Calculated properties

Task: estimate the DFT (LDA) result for Ba1 Ga2 Li1 N2 Na1 O2 (space group P2/m, no. 10).
Answer: E_form -1.5 eV/atom

Task: estimate the r²SCAN+U result for Ge2 Ni1 O7 Sn1 (space group P1, no. 1).
Answer: E_form -1.8 eV/atom